{"formula": "Mg1 Pd4 Sb1", "sg": "C2/m", "xc": "DFT (r2SCAN)", "volume [Å³/atom]": 16.1}
{"formula": "Au7 Mn3", "sg": "C2/m", "xc": "DFT (r2SCAN)", "mean Bader atomic volume of manganese [Å3]": 11.3, "mean Bader atomic volume of gold [Å3]": 19.3}
{"formula": "Mg1 Rh6 Ru1", "sg": "P4/mmm", "xc": "DFT (r2SCAN)", "resistivity–mean free path product along the worst axis [×10⁻¹⁶ Ω m²]": 12.5}
{"formula": "Ca1 Co1 F4", "sg": "I4/mcm", "xc": "r2SCAN+U", "spacing between the uppermost valence band and the next one of like spin [eV]": 0.13}